crystal	symmetry	method	result
monoclinic PtSnBi3	C2/m	r²SCAN+rVV10	absorption of a small sphere in water (400 to 700 nm) 11 μm²/μm³; absorption of a small sphere in water (700 to 1350 nm) 3.2 μm²/μm³
rhombohedral MnTi3Te6	R-3	DFT-r2SCAN	volume 26.3 Å³ per atom
tetragonal La2Pd4AgP3	P-4m2	DFT-r2SCAN	mean Bader basin volume (La) 20.9 Å³; mean Bader basin volume (Pd) 18.0 Å³; mean Bader basin volume (Ag) 17.5 Å³; mean Bader basin volume (P) 18.2 Å³
tetragonal Ga2Sn	I4/mmm	DFT-r2SCAN	resistivity times mean free path along worst axis 8.59 ×10⁻¹⁶ Ω m²